DFT results

According to r2SCAN, C₂P₂VZr₃ (space group #164) has a ρ_calc of 5.849 g/cm³, a mean nearest-neighbour distance of 2.354 Å, a lattice constant a of 3.370 Å, a unit-cell edge length c of 23.69 Å and a ⟨d⟩ from the Zr site to its 3 NNs of 2.330 Å.